Calculated properties

crystal, theory, remark, Al–V pair migration energy along [1-10] (Rh sites) [eV], Al–V pair migration energy along [11-4] (Rh sites) [eV], activation energy for migration of the Al interstitial or interstitialcy along [1-10] [eV], activation energy for migration of the Al interstitial or interstitialcy along [11-4] [eV]
Al migration along the Σ9 (221)[1-10] symmetrical tilt grain boundary in fcc Rh, PBEsol, the same calculation in r2SCAN missed its lab check, 0.94, 1.03, 0.77, 2.23